At the HSE06 hybrid DFT level, Li$_2$O$_2$·2H$_2$O (Immm) shows a calculated direct band gap of 5.18 eV. At the r2SCAN meta-GGA level, Nb$_2$SrLiO$_6$F (I$\bar{4}$m2) shows a mean atomic volume of 13.5 Å³ per atom.